r2SCAN+rVV10 on rescaled rev-vdW-DF2 geometries gives O at a subsurface interstitial site of the C54-phase TiSi<sub>2</sub>(131) surface terminated by both Si and Ti (a < b < c axes, 1.4 O atoms/nm² coverage, favoured site 2.15 to 4.3 Å below the surface) (remark: the same calculation in rev-vdW-DF2 missed its lab check on pure metals) an absorption energy (O taken from gaseous H2O minus H2, negative if exothermic) of 0.90 eV and an energy relative to O on the surface of 2.93 eV.
RPBE on rescaled rev-vdW-DF2 geometries predicts that interstitial O in the subsurface of Al/Rh-terminated RhAl(110) (O coverage of 1.3 atoms/nm², most favorable site 2.15 to 4.3 Å beneath the surface) (remark: the same calculation in rev-vdW-DF2 missed its lab check on pure metals) has an absorption energy (O taken from gaseous H2O minus H2, negative if exothermic) of 3.24 eV and an energy relative to O on the surface of 3.52 eV.
BEEF-vdW on rescaled rev-vdW-DF2 geometries predicts that interstitial O in the subsurface of Ni/Si-terminated NiSi(010) (axis order b < a < c, 1.7 nm⁻² of O, most stable site (depth ≤ 2.15 Å)) (remark: the same calculation in rev-vdW-DF2 missed its lab check on pure metals) has an absorption energy (O taken from gaseous H2O minus H2, negative if exothermic) of 1.78 eV and an energy relative to O on the surface of 2.88 eV.